Calculated properties

Crystal; Space group; Functional; Remark; Result
In₂SiF₆; Fm3̄m; rev-vdW-DF2; doubtful; harmonic mean of the directional hole effective masses 1.175 mₑ
MgCd₂ZnO₄; Cm; MACE-MPA-0+D3(BJ) (machine-learned potential); -; "Voigt–Reuss–Hill shear modulus 25.94 GPa; Hill-averaged Young's modulus 71.80 GPa"